Computed values

At the r2SCAN+rVV10 level, O substituting for F in CaF2 in Fm-3m (1 in 32) shows a net spin moment of the cell of 1 μB and a largest spin moment on one atom of 0.839 μB.

According to PBEsol, a neutral V_{Lu} center (6-fold site) in GaLuO₃ (gallium lutetium oxide) in Cm (30-atom cell) has a net spin moment of the cell of 3 μB and a largest spin moment on one atom of 0.398 μB.

According to PBEsol, a C_{N} center (next to 1 Si) in zinc silicon nitride in P3m1 (1 in 18) (remark: doubtful: the moment doesn't fit the electron count, so bands are partly filled on this k-mesh) has a net spin moment of the cell of 0.778 μB and a largest spin moment on one atom of 0.166 μB.

At the PBE+D3(BJ) level, an As_{Se} center (site 3 of 5) in WMo₃S₃Se₅ in P3m1 (20% As) (remark: doubtful) shows a net spin moment of the cell of 0.436 μB and a largest spin moment on one atom of 0.202 μB.

At the r2SCAN level, Ga substituting for Si (site 1 of 2) in GeSi3O8 in C2 (1 in 12) shows a net spin moment of the cell of 1 μB and a largest spin moment on one atom of 0.164 μB.

At the WC level, a neutral Oᵢ center in cubic tungsten trioxide (32-atom cell) (remark: doubtful: the moment doesn't fit the electron count, so bands are partly filled on this k-mesh) shows a net spin moment of the cell of 2.428 μB and a largest spin moment on one atom of 1.992 μB.

At the PBEsol0 level, a P_{S} center (site 3 of 4) in HfSnS₄ (hafnium tin sulfide) in P3m1 (25% P) (remark: doubtful) shows a net spin moment of the cell of 0.120 μB and a largest spin moment on one atom of 0.053 μB.

At the PBE level, a neutral Li vacancy in Li2NbBiO6 in R-3 (40-atom cell) shows a net spin moment of the cell of 1 μB and a largest spin moment on one atom of 0.170 μB.

At the PBE level, a neutral V_{Ti} center (site 1 of 2) in BaSr₂Ti₃O₉ (barium strontium titanium oxide) in P-3m1 (30-atom cell) shows a net spin moment of the cell of 4 μB and a largest spin moment on one atom of 0.679 μB.

At the PBE level, a neutral V_{Ga} center in InGaAl₂N₄ (indium gallium aluminum nitride) in P-42m (32-atom cell) shows a net spin moment of the cell of 3 μB and a largest spin moment on one atom of 0.405 μB.

According to PBE, a Se_{I} center in a sheet of Sb₂S₂BrI (16.7% Se) has a net spin moment of the cell of 0.998 μB and a largest spin moment on one atom of 0.360 μB.

According to PBEsol, Sb substituting for Ti in TiSiC2 in P63mc (25% Sb) (remark: doubtful) has a net spin moment of the cell of 0.451 μB and a largest spin moment on one atom of 0.097 μB.